Calculated properties

Crystal & System & Functional & Saddle-point distance R(Ga···O) of the bond formed in the reaction [Å] & Saddle-point distance R(C···Si) of the bond formed in the reaction [Å] & TS bond length of the scissile Ga-C bond [Å] & TS bond length of the scissile O-Si bond [Å] \\
\hline
bare (0001) face of low quartz (SiO2) terminated by siloxane groups & reaction GaMe3 → GaMe2* + Me* (dissociative adsorption), calculated in a cell of 1.44 square nanometers & r2SCAN+rVV10 & 1.95 & 1.86 & 2.61 & 2.82 \\